DFT results

r2SCAN on HSE06 geometries run on α-aluminum oxide, nearest-neighbor Zr_Al–Zr_Al pair, charge +1, spin 1/2, about D3 symmetry, nucleus: Al with 6 O at 1.84 to 1.97 Å, 3.27 Å from the atom with the most spin, mean of 6 alike (remark: the isotropic part lacks core polarization) finished: isotropic hyperfine parameter a for ²⁷Al = 0.68 MHz, ²⁷Al anisotropic hyperfine constant b (A∥ = a + 2b) = 0.30 MHz
r2SCAN on HSE06 geometries run on aluminum nitride, nearest-neighbor Zr_Al–Ti_Al pair, charge 0, spin 1, about Cs symmetry, nucleus: Al with 4 N at 1.86 to 1.89 Å, 5.46 Å from the atom with the most spin, mean of 2 alike (remark: the ground state is unsure; the isotropic part lacks core polarization) finished: isotropic hyperfine parameter a for ²⁷Al = 6.38 MHz, ²⁷Al anisotropic hyperfine constant b (A∥ = a + 2b) = 0.49 MHz